When an In atom (bonded to 6 O; 3.32 Å from the defect) at interstitial H (charge +1; as a hydroxyl; nearest metals Ga at 2.4 Å, In at 2.5 Å, Ga at 2.5 Å, In at 2.6 Å and In at 3.3 Å) in amorphous oxide of In and Ga in the atomic ratio 3:1 is calculated with DFT-r2SCAN (remark: not checked against measurements; a learned potential made the glass; without the cell's charged background, about 0.2 eV higher per unit of positive charge; with the core hole its sign may differ), the In 1s BE shift (initial state only) vs. mean In BE of the defect-free film is -0.38 eV and the defect-induced initial-state shift in the In 1s binding energy of the same atom is 0.06 eV.
We ran transition-state theory on optB88-vdW//r2SCAN+rVV10 on the reaction Hf(NMe2)4 → HfC8H24N4(H)* (in which the surface's O-H bond parts, with what it took from the surface in brackets; Hf(NMe2)4 = tetrakis(dimethylamido)hafnium) at a full inhibitor layer of 1,3-dimethylimidazol-2-ylidene (bound by IMe + H* → C5H9N2*; 0.8 per nm²) on amorphous HfO2 with 6.7×10¹⁴ OH/cm² (1.19 nm² cell, gas at 10 Pa) (remark: not checked against measurements; crowded by its periodic images; one patch of a glass that a learned potential made; with estimated vibrations) and found that its decadic logarithm of the rate coefficient in s⁻¹ for reaction out of the adsorbed state at 250 °C is 9.6.